* clean Si(001)-(2×1), reaction H2S(g) → SH* + H* (dissociative adsorption) at the two atoms of one dimer (bare Si and bare Si), 2.36 nm² cell: HSE06-D3(BJ)//r²SCAN+rVV10 (remark: not checked against measurements) E_ads before reaction (negative = bound) -1.09 eV, reaction energy relative to the separated reactants -2.65 eV
* amorphous SiO₂ surface bearing 4.1 OH per square nanometer, etch step (*O)3SiF + CHF3(g) → (*O)2SiF2 + *OCHF2 (CHF3 breaking the Si-O back bond), at the Si that starts bonded to F at 1.58, O at 1.60, O at 1.61 and O at 1.63 Å, whose 1.63 Å bond breaks, 1.45 nm² cell: HSE06-D3(BJ)//r²SCAN+rVV10 with a ωB97M-V cluster correction (remark: not checked against measurements; one patch of a glass that a learned potential made; one site of one small amorphous model; the reference surface relaxed to a lower form; the surface is metastable, as it has a lower form) adsorption energy E_ads before reaction (negative = exothermic) -0.31 eV, reaction energy from separated reactants to product -1.35 eV